Calculated properties

Task: estimate the DFT-LDA result for a free-standing 2D crystal of 1T-SnSSe (1 layer) (remark: doubtful).
Answer: electron affinity 5.25 eV

Task: estimate the DFT-LDA result for a free-standing 2D crystal of triclinic Al2InTlBr8 (P-1) (2 layers).
Answer: electron affinity 4.23 eV

Task: estimate the r2SCAN meta-GGA result for Si(1 1 1) (15.8 Å film, hydrogen-capped).
Answer: electron affinity 3.77 eV

Q: What does DFT (PBEsol) give for orthorhombic Ga2InP2As(0 1 0) (Imm2) (8.0 Å film)?
A: The electron affinity is 4.16 eV.

Task: estimate the DFT (PBE) result for the (11-20) surface of InAlPSb (R3m) (4.3 Å film).
Answer: electron affinity 3.71 eV

Task: estimate the DFT (PBE) result for the (110) surface of MoReS2Te2 (Imm2) (10.0 Å film).
Answer: electron affinity 4.51 eV

Q: What does HSE06@PBE give for tetragonal Li2ClBr(1 1 0) (P4/mmm) (10.7 Å film)?
A: The electron affinity is 1.32 eV.

Q: What does PBEsol+D3(BJ) give for rhombohedral ZnSiCS(11-20) (R3m) (6.6 Å film)?
A: The electron affinity is 3.80 eV.

Q: What does DFT (PBEsol) give for a (110) slab of InN (about 11 Å thick, with Sc for the outermost In)?
A: The electron affinity is 2.88 eV.

Task: estimate the rSCAN result for rhombohedral AlBN2(11-20) (R3m) (8.6 Å film).
Answer: electron affinity 2.34 eV

Q: What does r2SCAN meta-GGA give for tetragonal SrC2(1 1 0) (I4/mmm) (5.8 Å film)?
A: The electron affinity is 2.51 eV.

Q: What does HSE06@PBE give for orthorhombic AlGaSb2(0 1 0) (Pmc21) (22.7 Å film)?
A: The electron affinity is 3.82 eV.

Task: estimate the HSE06@PBE result for a free-standing 2D crystal of monoclinic Ga3Te2Se (C2/m) (1 layer).
Answer: electron affinity 3.42 eV

Task: estimate the r²SCAN+rVV10 result for a sheet of AgP2SbSe6 (C2) (1 layer).
Answer: electron affinity 3.99 eV

Q: What does DFT (PBE) give for rhombohedral GaInNSb(11-20) (R3m) (7.8 Å film)?
A: The electron affinity is 4.17 eV.

Q: What does DFT (PBEsol) give for the (010) surface of AgPS3 (C2/m) (13.5 Å film)?
A: The electron affinity is 4.05 eV.